First-principles data

* H/Si(100)-(2×1) at one H per dimer atom, reaction Si-H* + MoO2Cl2 → Si-MoO2Cl* + HCl (with one of its O inserted into a bond of the surface), 1.18 nm² surface unit cell, gas-phase pressure of 10 Pa: transition-state theory on r²SCAN+rVV10 (remark: not checked against measurements; a lower, reacted state exists; a structure isn't fully relaxed; other bonds change too; with estimated vibrations) Arrhenius-form activation energy for release of the gaseous product from the surface at 250 °C 0.47 eV, log10 of the prefactor of desorption of the gaseous product in s⁻¹ at 250 °C 14.4, log10 of the desorption rate constant of the gaseous product in s⁻¹ at 250 °C 9.8
* a-HfO2 with an OH site density of 6.7 sites/nm², reaction O-H* + HfCl4 → O-HfCl3* + HCl at a full inhibitor layer of CF3C2H4SH (bound by CF3C2H4SH + OH* → C3H4SF3* + H2O; 3.3 per nm²), 1.19 nm² surface unit cell, gas-phase pressure of 10 Pa: transition-state theory on HSE06-D3(BJ)//r²SCAN+rVV10 (remark: not checked against measurements; one patch of a glass that a learned potential made; the separated products may be too high; with estimated vibrations) Arrhenius-form activation energy for release of the gaseous product from the surface at 250 °C 0.30 eV, log10 of the desorption rate constant of the gaseous product in s⁻¹ at 250 °C 11.4